DFT results

- wurtzite GaN (P63mc), interstitial Ir, charge +2, spin 1/2, about Cs symmetry, nucleus: Ga with 3 N at 1.86 to 2.08 Å and 1 Ir at 2.33 Å, 2.33 Å from the atom with the most spin, mean of 2 alike: DD-PBE0 on HSE06 geometries (remark: this charge is never the stable one; the isotropic part lacks core polarization) A_iso(⁶⁹Ga) -13.7 MHz, ⁶⁹Ga anisotropic hyperfine parameter b (A∥ = a + 2b) 1.97 MHz
- β-Ga₂O₃, Rh dopant on a Ga site (RhGa), charge +1, spin 1/2, on the Ga site with 6 O at a mean 2.00 Å, about Cs symmetry, nucleus: Ga with 4 O at 1.82 to 1.88 Å, 3.36 Å from the atom with the most spin, mean of 2 alike: r2SCAN on HSE06 geometries (remark: the isotropic part lacks core polarization; in a test radical the isotropic part was over 25% off the all-electron value) A_iso(⁶⁹Ga) -23.1 MHz, ⁶⁹Ga anisotropic hyperfine parameter b (A∥ = a + 2b) -0.49 MHz